Calculated properties

monoclinic ordered Sn₀.₂₅Si₀.₂₅Ge₀.₅ [Cm], [100] axis strained uniaxially by +1%; PET-OMat-S+D3(BJ) (machine-learned potential); volume: 25 Å³ per atom
trigonal ordered FeSe₀.₅Te₀.₅ [P3m1]; PBE; volume: 19 Å³ per atom
hexagonal ordered In₀.₅Ga₀.₅Se [P6̄m2]; r2SCAN+D3(BJ)-ATM; volume: 27 Å³ per atom
tetragonal HfNbS₄ [I4̄m2], pressure: 5 GPa; PBEsol; volume: 19 Å³ per atom
tetragonal PdAuAg₆ [P4/mmm]; PBEsol; volume: 16 Å³ per atom
monoclinic TaWN₂ [Cm]; r2SCAN; volume: 12 Å³ per atom
BaSnN2C2S2Cl2 [Pm]; PBEsol; volume: 21 Å³ per atom
rhombohedral NbMo [R3̄m]; r2SCAN+SOC; volume: 17 Å³ per atom